Calculated properties

CaF2, (111)-oriented slab, film thickness ~13 Å / r²SCAN / E_vac − E_VBM 8.5 eV
ZnCdSe2 [R3m], (11-20) surface, d_slab = 4.1 Å / HSE06@PBE / E_vac − E_VBM 6.4 eV
Ge2SSe, neutral sulfur-on-selenium antisite defect (SSe) in a sheet, calculated in a cell of 32 atoms / PBEsol / E_vac − E_VBM 4.8 eV
GaInSSe, 2D form / HSEsol (remark: doubtful) / E_vac − E_VBM 6.7 eV